According to r²SCAN, gallium at the germanium position (site 2 of 2) in tetragonal HfZrGe₂O₈ [I4̄] (1 in 4) (remark: doubtful: it includes the strain energy of another functional's geometry) has a substitution energy E_sub of 1.69 eV. In the lab, BN (phase not stated) shows a band gap of 6.4 eV (300 K, indirect). According to PBE0@PBE, w-BN has a calculated energy gap of 7.22 eV. According to MACE-MPA-0 (machine-learned potential), monoclinic FeNiB₂ (010) [P2₁/m] (7.5 Å film) has a surface energy of 2.57 J/m². According to r2SCAN+D4, monoclinic GaAlO3 [C2/m] (remark: doubtful: it includes the strain energy of another functional's geometry) has a formation energy from the elements of -2.78 eV/atom. At the rev-vdW-DF2 level, an ultrathin sheet of rhombohedral GeBi₂Se₄ [R3m] (1 layer) shows a formation energy from the elements of -0.27 eV/atom. According to PET-MAD-S 1.6 (machine-learned potential), rhombohedral Y₂PtPdBi₂ [R3m] has an elastic stiffness constant C44 of 35.22 GPa, a polycrystalline Poisson's ratio ν (Hill average) of 0.320, a vL (polycrystal) of 3.759 km/s, a speed of sound (shear waves, polycrystal) of 1.933 km/s and a Debye temperature from elastic wave velocities of 220.7 K. At the GGA-PBE level, Ga substituting for Mg (next to 1 Se and 3 Te) in Mg3SeTe2 [P63mc] (1 in 18) (remark: doubtful) shows a net μ_spin per cell of 0.334 μB and a largest single-site spin moment (m_max) of 0.081 μB. At the EAM (force field) level, monoclinic AlCu (001) [C2/m] (21.6 Å film) shows a surface energy of 1.53 J/m².